Simulation summary

Mg4N4V [P-43m], (110)-plane biaxial strain: +2.4%, cell clamped out of plane by DFT-PBEsol → density of states within about 0.2 eV of the Fermi level 0.344 states/eV per atom, spin polarisation near the Fermi level 99.75 %, largest spin moment on one atom 1.012 μB, energy relative to the unstrained cell 12.80 meV/atom, mean in-plane stress, positive in tension 6.833 GPa
Cd2CuO3 [Immm] by DFT-PBE → density of states within about 0.2 eV of the Fermi level 0.137 states/eV per atom
Ag2CoCu [P2/m], -1.6% (010) biaxial strain by optB88-vdW → density of states within about 0.2 eV of the Fermi level 0.919 states/eV per atom, mean Fermi velocity 2.862 10⁵ m/s, spin polarisation near the Fermi level -67.90 %, largest spin moment on one atom 1.448 μB
Cu4LaPd [R3m], pressure: 9 GPa by RPBE → density of states within about 0.2 eV of the Fermi level 0.474 states/eV per atom